DFT results

MgZrCoIn in F-43m by DFT (PBEsol) → bulk modulus 115 GPa
Au2AgZn in P4/mmm, no. 123 by SevenNet-l3i5 (machine-learned potential) (remark: without LO-TO splitting) → highest zone-center phonon frequency 145 cm⁻¹
NbV2W9 in Immm, no. 71, +1.8% shear, axes [010] and [001] by HSE06 hybrid DFT → calculated band gap 0.00 eV
BaAg2AlSe4 in I-42m by HSE06 hybrid DFT → volume 26.1 Å³ per atom
NbWSe2Te2 in P3m1 by rev-vdW-DF2 → calculated band gap 0.00 eV
CB4Cl6O in R3m, +4.5% shear strain between [11-20] and [0001] by HSE06+D3 → mean distance to the nearest neighbour 1.613 Å, shortest distance from C to its first shell of neighbours 1.132 Å, longest distance from C to its first shell of neighbours 1.132 Å
CsZn4Bi2As in P4/mmm, no. 123 by r2SCAN meta-GGA → volume 27.4 Å³ per atom
PtGa2SnO6 in R3 by DFT (PBEsol) (remark: without LO-TO splitting) → highest zone-center phonon frequency 557 cm⁻¹